First-principles data

low quartz (SiO2), Hf at the Si position paired with H in an interstitial position, charge 0, spin 1/2, about C1 symmetry, nucleus: O with 2 Si at 1.61 to 1.62 Å, 2.33 Å from the atom with the most spin, mean of 2 alike; HSE06 (remark: this charge is never the stable one); a_iso(¹⁷O) -16.9 MHz; b(¹⁷O) in A∥ = a + 2b -4.83 MHz; ¹⁷O nuclear quadrupole coupling e²Qq/h -5.33 MHz; nuclear quadrupole coupling asymmetry η 0.17; N↑ − N↓ in the atom's Voronoi cell 0.025 electrons; N_s↑ − N_s↓ in the atom's PAW sphere 0.002 electrons
attack of aqueous HF2⁻ on the SiGe cluster model SiH(GeH3)(SiH3)-SiH3 with cleavage of the Si–Si bond, microsolvated by 3 extra waters, 1 mol/L etchant, associative route; ωB97M-V/SMD//B3LYP-D4 (remark: this method missed its lab check); gas-phase electronic component of the free-energy barrier at 25 °C 19.8 kJ mol⁻¹; continuum solvation term of the activation Gibbs energy ΔG‡ at 25 °C 59.8 kJ mol⁻¹; ZPE part of the Gibbs barrier (25 °C) -10.4 kJ mol⁻¹; thermal enthalpy correction to ΔG‡ (excluding ZPE) at 25 °C 2.0 kJ mol⁻¹; entropic contribution (−TΔS‡) to the Gibbs free energy of activation at 25 °C 49.9 kJ mol⁻¹
gaseous BCl(OH2), name: aquachloroboron; binary-encounter-Bethe (BEB) theory on Hartree-Fock orbitals with an ωB97M-V threshold (remark: not checked against measurements); maximum total ionisation cross section by electron impact 7.08 Å²; electron ionization (EI) cross-section peak energy 77 eV
gas-phase reaction W(CO)5(SMe2) → W(CO)5 + Me2S; ωB97M-V//PBE0-D3(BJ) (remark: this method missed its lab check); bond dissociation energy at 298 K (as an enthalpy) 153.5 kJ mol⁻¹; ΔG_r at 298 K and 1 bar 104 kJ mol⁻¹; ΔG_r at 500 K and 1 bar 69 kJ mol⁻¹; ΔG_r at 700 K and 1 bar 34 kJ mol⁻¹
substitutional V at the W site in freestanding monolayer 2H-WS2 under 4% biaxial tensile strain; HSE06 (remark: depends on the cell's size; the carrier is lower when delocalised; such values missed their lab check); (+1/0) charge transition level above the VBM -0.39 eV; donor ionization energy (+1/0) 1.77 eV; ε(+1/0) − E_vac -6.27 eV
the gas-phase reaction Al(N(CH3)2)2(acac) → Al(N(CH3)2)(CH3N)(acac) + CH3, acac: acetylacetonate; ωB97M-V//PBE0-D3(BJ) (remark: not checked against measurements); molar reaction enthalpy at 298 K 363.6 kJ mol⁻¹
wurtzite AlN, As at the Al position, charge -1, spin 1/2, about Cs symmetry, nucleus: Al with 4 N at 1.82 to 1.91 Å, 3.43 Å from the atom with the most spin; HSE06 (remark: this charge is never the stable one; the isotropic part lacks core polarization); ²⁷Al isotropic hyperfine coupling constant -6.31 MHz; b(²⁷Al) = (A_∥ − A_iso)/2 1.04 MHz
amorphous HfO2 with 6.7 OH/nm², reaction O-H* + Ru(tmm)(CO)3 → O-Ru(CO)3(tmm·H)* (Ru(tmm)(CO)3 = tricarbonyl(trimethylenemethane)ruthenium) at a full inhibitor layer of 3-hexyne (bound by hexyne + H* → C6H11*; 2.5 per nm²), less one molecule per cell,, 1.19 nm² of surface per supercell; r²SCAN+rVV10 (remark: not checked against measurements; one patch of a glass that a learned potential made); adsorbed-product state energy with respect to the isolated reactants -0.23 eV
bare Mo(110), surface Mo atom (bonded to 10 Mo, and to O of the adsorbate; 0.1 Å above the adsorbate-free surface's top heavy atom; one of 6 alike) beside intact adsorbed RuO4, coverage 0.89 per nm²; RPBE ΔSCF on r²SCAN+rVV10 geometries (remark: its lab check passed, but had no case like this; partly dissociated, with a bond stretched by over 18%; at best metastable, as a reacted form is lower); Fermi-referenced Mo 3d5/2 XPS binding energy calibrated to a single measured peak 227.86 eV; binding energy offset of the molybdenum 3d5/2 photoemission peak from the substrate's own peak -0.04 eV
reaction HCl* → Cl* + H* on Si-terminated tetragonal MoSi2(112) precovered with 3.2 Cl per nm², slab area 1.24 × 10⁻¹⁴ cm² per cell; r²SCAN+rVV10//rev-vdW-DF2 (remark: the same calculation in rev-vdW-DF2 missed its lab check on clean surfaces' barriers; any barrier to entering the layer is left out); E_a,app (from the gas-phase reactant) 0.00 eV
cluster of 3 Al atoms on Ru(0001), lowest-energy isomer identified, without surface reaction; PBEsol (remark: the same calculation in r2SCAN+rVV10 missed its lab check); binding energy per atom relative to isolated adatoms (positive = bound) 0.17 eV; E_(N−1) + E_1 − E_N (adsorbed clusters and isolated adatom) 0.51 eV; energy per atom above the bulk-metal reference -0.86 eV; average binding energy per atom of the supported cluster, free-atom reference (positive = bound) 4.67 eV
low-density a-InGaZnO4 model with ρ = 4.75 g·cm⁻³, Ga atom (bonded to 4 O; 3.56 Å from the defect) at interstitial H (charge -1; as a hydroxyl; nearest metals Zn at 2.5 Å, In at 2.7 Å, In at 2.7 Å, Ga at 2.9 Å and Ga at 3.6 Å); LAK on r²SCAN geometries (remark: such values missed their lab check; a learned potential made the glass; it may ionize in a larger cell; metals trap two of the electrons, and in HSE06 such forms are almost never as stable as charge +1); ⁷¹Ga QCC (C_Q) 25.1 MHz
amorphous Si3N4 film surface with NH2 and NH site densities of 4.3 and 4.3 nm⁻², respectively, reaction Mo(CO)6 → Mo(CO)5* + CO at a full inhibitor layer of acetic acid (bound by AcOH + NH2* → C2H3O2* + NH3; 4.3 per nm²), 1.16 nm² of surface per supercell; rev-vdW-DF2//r²SCAN+rVV10 (remark: not checked against measurements; its edge-sharing tetrahedra may be unusually reactive; one patch of a glass that a learned potential made; the slab has a lower form); transition-state level, with the zero of energy at the separated reactants 1.56 eV; E_a from the adsorbed state 2.07 eV; TS energy on the inhibited surface relative to that on the uninhibited surface, each at its best site 0.90 eV; adsorbed-product state energy with respect to the isolated reactants 0.96 eV; overall reaction energy, separated reactants to separated products 1.09 eV
NiSi(111) slab with one Br atom substituted at the Si site 2.5 Å below its Ni/Si-terminated surface, shortest axis b, longest axis c; rev-vdW-DF2 (remark: this method missed its lab check on pure metals); substitution energy of Br for Si (Br referenced to gas-phase HBr minus ½ H2, Si to solid Si) 2.97 eV; energy change on moving the impurity to this site from an equivalent site 4.9 Å below the surface -0.05 eV
amorphous In-Ga-O with In:Ga = 3:1, O atom (bonded to 2 In and 1 Ga at 1.81 to 2.19 Å), defect-free quenched configuration #2; HSE06 on r²SCAN geometries (remark: such values missed their lab check; a learned potential made the glass); C_Q (e²qQ/h) of ¹⁷O 5.61 MHz
otherwise H-covered Si(001)-2×1, band of the Ge-N stretch of NH2 bonded to Ge (mixed with the wag of NH2 bonded to Ge; the lower in wavenumber of 2 such; one mode per cell) at the reacting site after the step NH3(g) → NH2* + H* (at the two atoms of one dimer (bare Ge and bare Ge)), 2.4 nm² cell; rev-vdW-DF2 (remark: the product may have lower forms); mean internuclear distance r of the bonds taking part in the stretch 1.875 angstrom
bare α-Al2O3(0001), surface Al atom (bonded to 3 O, and to S of the adsorbate; 0.6 Å above the adsorbate-free surface's top heavy atom) beside reacted H2S (split into SH (on Al) and H (on O)), coverage 0.73 per nm²; HSE06 ΔSCF on r²SCAN+rVV10 geometries (remark: its lab check passed, but had no case like this; other products may be lower); binding energy offset of the aluminum 2p3/2 photoemission peak from the substrate's own peak -0.25 eV
intrinsic stacking fault (ISF) on (111) in random fcc Au0.917Ni0.083, before any segregation; PBEsol on r²SCAN geometries (remark: the same calculation in r2SCAN missed its lab check); specific fault energy 49.5 mJ/m²
the (334)[1-10] symmetric tilt grain boundary in C11b WSi2; r²SCAN (remark: not checked against measurements); grain boundary energy per unit area 2.135 J/m^2; areal excess volume 0.42 angstrom
Al3Ti [I4/mmm, no. 139], Ti antisite on the Al site, D0_22-ordered, aluminum site at Wyckoff 2b; r²SCAN + dilute-defect thermodynamics (remark: not checked against measurements); effective defect formation energy in the stoichiometric compound at low temperature 1.32 eV
gas-phase electron-impact dissociative ionization ReBr4 + e⁻ → Br⁺ + ReBr3 + 2e⁻; B2GP-PLYP-D3(BJ)//ωB97X-D3(BJ) (remark: not checked against measurements); thermochemical threshold at 0 K 14.58 eV
isolated neutral Al–Cd diatomic system, pair energy minus the sum of the isolated-atom energies, lowest state found; scalar-relativistic CCSD(T) (remark: not checked against measurements); interatomic potential at 1.1 Å 67.21 eV; interatomic potential at 1.2 Å 43.90 eV; interatomic potential at 1.3 Å 29.41 eV; interatomic potential at 1.4 Å 20.18 eV; interatomic potential at 1.5 Å 13.95 eV; interatomic potential at 1.6 Å 9.688 eV
gas-phase electron–CFI collision process yielding the CF⁺ fragment ion, a neutral I atom and 2 free electrons; r²SCAN-D4//ωB97X-D3(BJ); thermochemical threshold at 0 K 11.55 eV
Si–O bond cleavage in SiF3-OAs(OH)2 (a cluster model of As-doped oxide) by aqueous H3PO4, microsolvated by 3 extra waters, 1 mol/L etchant, associative route; LC-ωPBE-D3(BJ)/SMD//B3LYP-D4 (remark: this method missed its lab check; in ωB97M-V/SMD it lies below a neighboring minimum, so is no barrier from that side; a structure keeps a stray imaginary mode); ΔG(TS3, H transfer) vs. separated reactants at 25 °C 16.7 kJ mol⁻¹